Formula & Space group & Case & Functional & Remark & Result & experimental value \\
\hline
Pt$_{2}$Co$_{3}$Fe$_{3}$ & Fmmm & - & SevenNet-l3i5 (machine-learned potential) & - & average volume per atom 12.4 Å³ per atom & - \\
BaVSe3 & Pm-3m & - & PBEsol+DMFT & - & largest long-lived d-shell local moment in the paramagnetic state 1.248 Bohr magnetons; highest instantaneous on-site magnetic moment of the d electrons 2.156 Bohr magnetons; effective mass enhancement 1.761 & - \\
KNiCl$_{3}$ (potassium trichloronickelate(II)) & Pm$\bar{3}$m & - & HSE06 hybrid DFT & not the ground state; doubtful & softest optical mode frequency at q = 0 (negative if unstable) 93.64 cm⁻¹ & - \\
RhW$_{5}$Ti$_{6}$ & Immm & - & SevenNet-l3i5 (machine-learned potential) & - & ΔH$_{f}$ -0.27 eV/atom & - \\
RuCoNi2 & Imm2 & - & PBEsol+DMFT & - & computed energy gap 0.00 eV & - \\
Pd$_{9}$ScMg$_{2}$ & R$\bar{3}$m & - & r2SCAN meta-GGA & - & average volume per atom 17.0 Å³ per atom & - \\
Sn$_{4}$VS$_{6}$Se$_{4}$ & P3m1 & - & BEEF-vdW & - & total magnetic moment per atom 0.07 μB/atom & - \\
CF$_{4}$ (perfluoromethane) & C2/c & external pressure of 8 GPa & r2SCAN+D3(BJ) & - & longest F bond length in the first coordination shell 1.318 Å; relative volume change -27.15 % & - \\
Ga$_{3}$Co$_{4}$Mn & Pmmm & - & DFT (PBEsol) & - & D(E) averaged from about 0.2 eV below to about 0.2 eV above E$_{F}$ 0.553 states/eV per atom; spin polarisation of the electronic states near the Fermi level 43.55 %; largest atomic spin magnetic moment 2.822 Bohr magnetons & - \\
MnNb$_{2}$O$_{6}$ (manganese(II) niobate) & P4$_{2}$/mnm & - & HSE06 hybrid DFT & - & ΔH$_{f}$ -2.60 eV/atom & - \\
4H-carborundum & P6$_{3}$mc & initial structure: P63mc & r2SCAN meta-GGA & - & low-frequency dielectric constant 10.0 & static permittivity = 9.66 (4H, 300 K) \\
GaSc$_{5}$N$_{6}$ & C2/m & ε$_{biax}$ = +3% in the (001) plane, all other strains zero & evGW0@PBEsol & - & computed energy gap 1.69 eV & - \\
YB$_{12}$ (yttrium dodecaboride) & Fm$\bar{3}$m & keeping the UB$_{12}$ lattice & r2SCAN+D3(BJ) & - & D(E) averaged from about 0.4 eV below to about 0.4 eV above E$_{F}$ 0.071 states/eV per atom & - \\
CdAl2O4 & Imma & - & HSE03 & - & computed minimum vertical band gap 3.633 eV; hole effective mass m$_{h}$* harmonically averaged over directions 1.087 m₀; Hill-averaged shear modulus G$_{H}$ 91.45 GPa; Hill-averaged Young's modulus 237.5 GPa; Voigt-Reuss-Hill Poisson ratio ν$_{VRH}$ 0.299; longitudinal acoustic velocity (polycrystalline average) 7.837 km/s & - \\
C8O4Se2 & Pca21 & - & rVV10 & - & hole effective mass m$_{h}$* harmonically averaged over directions 2.841 m₀; Hill-averaged shear modulus G$_{H}$ 4.61 GPa; Hill-averaged Young's modulus 12.63 GPa; Voigt-Reuss-Hill Poisson ratio ν$_{VRH}$ 0.370 & - \\
RhAuGeS$_{4}$ & Imma & - & DFT (PBEsol) & - & threshold energy for strong absorption (10 per micrometer) 1.218 eV; reflectance at 589 nm 44.13 %; real refractive index (589 nm) 4.194; extinction coefficient κ (λ = 589 nm) 1.747; real refractive index (193 nm) 1.985; extinction coefficient κ (λ = 193 nm) 1.879 & - \\